DFT results

InP (indium phosphide) (F-43m), sheared along [11-2] on (111), cell otherwise free to relax by DFT-r2SCAN → shortest In-P distance (among the unstrained crystal's neighbours, at the highest stress) 2.54 Å, longest In-P distance (among the unstrained crystal's neighbours, at the highest stress) 2.63 Å